Computed values

Calculations on La4Nd2O9 in C2/m with DFT-HSE06 (remark: 4f levels left out) yield a calculated VBM–CBM gap of 5.3 eV.